Computed values

orthorhombic Mn2Fe3Pt2Pd (Pmm2) | HISS (remark: not the ground state) | near-Fermi-level density of states (DOS, window half-width ≈ 0.2 eV): 0.267 states/eV per atom | near-EF spin polarization: -20.83 % | maximum local spin moment: 4.409 μ_B
cubic antiperovskite Ca3GeO, external pressure of 3 GPa | B3LYP | strong-absorption edge at α = 10 × 10⁴ cm⁻¹: 1.426 eV | reflectance at 589 nm: 33.59 % | 589 nm refractive index: 3.344 | optical extinction coefficient at a wavelength of 589 nm: 1.128 | 193 nm refractive index: 1.097 | optical extinction coefficient at a wavelength of 193 nm: 1.917
C4H10F4GeS2 (P21/c), at 4.5 GPa | HISS | electron effective mass m*: 1.62 mₑ
Mo3S4Se2 (Cm), at 6 GPa | DFT-LDA | computed E_gap: 0.45 eV
tetragonal Fe4IrMnSi2 (P-4m2) | PET-OMat-S (machine-learned potential) | V/N: 11.6 Å³ per atom
triclinic C9H7N3 (P-1) | r²SCAN+D3(BJ) | cell length a: 3.806 Å | unit-cell parameter b: 8.661 Å | c lattice constant: 12.01 Å | ρ: 1.344 g/cm3 | mean nearest-neighbor separation: 1.144 Å
tetragonal W2Ir6SiGe3 (I4mm) | r2SCAN meta-GGA | computed E_gap: 0.00 eV
orthorhombic TaAu2 (Immm) | DFT (PBEsol) | lowest Γ-point phonon frequency excluding acoustic modes (imaginary reported as negative): 87.10 cm-1
tetragonal CrMnAl (I4mm) | HSE06 hybrid DFT | computed E_gap: 0.00 eV
CuAu3Ag2In4Sn2 (Amm2) | PET-MAD-S 1.6 (machine-learned potential) | V/N: 22.3 Å³ per atom
rhombohedral Ba3Be3As2PH3 (R3) | DFT (PBEsol) | V/N: 17.6 Å³ per atom
monoclinic La3Sc3P2As3Sb (Cm) | DFT (PBEsol) | ρ: 5.412 g/cm3 | mean nearest-neighbor separation: 2.777 Å | cell length a: 17.76 Å | unit-cell parameter b: 4.118 Å | c lattice constant: 8.270 Å | β angle of the conventional unit cell: 103.1 °
pre-perovskite lead(II) titanate (I4/m), under uniaxial strain of -3.6% in the [001] direction, other dimensions fixed | DFT (PBEsol) | E(ε) − E(0): 13.65 meV atom⁻¹ | uniaxial stress σ (positive in tension): -8.220 GPa
ErSb2O4Cl (P4/mmm) | MACE-MPA-0 (machine-learned potential) | G_Hill: 44.88 GPa | polycrystalline Young's modulus (Hill): 115.3 GPa | elastic modulus C11: 195.3 GPa | elastic modulus C12: 103.4 GPa | elastic modulus C13: 43.30 GPa | elastic modulus C33: 102.3 GPa
orthorhombic NaS (disodium disulfide) (Cmce), under +1.5% shear between [100] and [010] | PBE0 | computed E_gap: 3.67 eV
triclinic MgCdGe2As4 (P1) | DFT (PBEsol) | energy relative to the I-4 ordering: 0.302 meV atom⁻¹